1. ZrTiSi2 (Pmn21), (100) surface, 3.7 Å film: SevenNet-l3i5 (machine-learned potential) surface energy per unit area 1.9 J m-2
2. cubic Ge3N4 (I-43d), neutral F_i, supercell size: 28 atoms: LAK calculated maximum bandgap in the neighbourhood of the Fermi energy 2.413 eV, calculated HOMO-LUMO gap 0.000 eV
3. trigonal AlIn2Sb3 (P3m1), (11-20) surface plane, 9.0 Å thick: DFT-LDA electron affinity 4.2 eV
4. orthorhombic NbAlO4 (Cmc21): r2SCAN+rVV10 (remark: doubtful) harmonic mean of the directional hole effective masses 1.343 mₑ
5. trigonal Ga3AsSb2 (P3m1), Mg_Ga (next to 3 As and 1 Sb), 1 in every 12 substituted: PET-OMAD-S (machine-learned potential) substitution energy E_sub -0.2 eV
6. tetragonal CdSrSbF (P4/nmm): GGA-PBEsol bulk modulus K 48 GPa
7. Ag2CuSn (Pmn21), (100) surface, 6.9 Å film: GGA-PBE DOS within ~0.2 eV of EF 0.319 states/eV per atom
8. tetragonal CoTiZrSi2 (I-4m2), (100) surface plane, 3.8 Å thick: revPBE DOS within ~0.2 eV of EF 0.939 states/eV per atom